Si (Fd-3m), interstitial Mn at the perfect screw dislocation, Burgers vector 1/2⟨110⟩, line along ⟨110⟩, core structure: glide set, reconstructed with a double period, one defect per 15.4 Å of line
functional: r2SCAN
nearest-neighbor distance of Mn at the dislocation core, charge state +1: 2.48 Å
q_Löwdin(Mn) at the dislocation core, defect charge q = +1: 0.97 e
m_Hirshfeld(Mn) at the dislocation core, q = +1: 3.93 μ_B
distance r from the core center, most stable site, charge state +1: 1.0 Å
percentage excess in Voronoi volume, in the pristine core, at its preferred site in charge state +1: 4.7 %